C10H6B2F4N4 (space group C2/m), at 2 GPa; HSE06+D3(BJ) (remark: without LO-TO splitting); top optical phonon 3507 cm-1
C7H6N4S (space group P-1); HSE06+D3(BJ); computed smallest direct gap 2.959 eV
NaTlGeF6 (space group F-43m); DFT-PBEsol (remark: doubtful); hole mass (harmonic mean over directions) 1.591 m_e
SbN9 (space group R-3), at 0.5 GPa; HSE06+D3; onset of strong absorption (10 per μm) 4.813 eV; reflectance at 589 nm 12.18 %; refractive index at 589 nm 2.072; extinction coefficient at 589 nm 0.000; refractive index at 193 nm 1.807; extinction coefficient at 193 nm 1.103
scandium dioxide (ScO2) (space group C2/m); DFT-r2SCAN; volume 10.5 Å³/atom
Hg4Zn3Se2Te5 (space group R3m); DFT-PBEsol; energy of formation -0.26 eV/atom
Sc4SSeTe4 (space group Cm); rVV10; computed smallest direct gap 0.619 eV
SrCaMoO5 (space group P1); PET-OMat-S (machine-learned potential); lowest optical phonon at the zone centre (negative if imaginary) 115.5 cm⁻¹
FrCsPtH2 (space group P4/nmm); SCAN+rVV10; energy relative to the P4/mmm order -0.563 meV/atom
CuIn4O7 (space group C2/m); DFT-r2SCAN; density 6.460 g/cm³; mean distance to the nearest neighbour 2.023 Å; lattice constant a 11.71 Å; lattice constant b 3.686 Å; lattice constant c 9.278 Å; β of the conventional cell 125.5 °
Sn2NiPd (space group P4mm), biaxially strained by +1.5% in the (001) plane; DFT-r2SCAN; computed band gap 0.00 eV
MgTaCo4Ga2 (space group P4/mmm), +2.25% uniaxial strain along [110]; DFT (LDA); density of states within about 0.2 eV of the Fermi level 0.791 states/eV per atom; largest spin moment on one atom 0.000 μB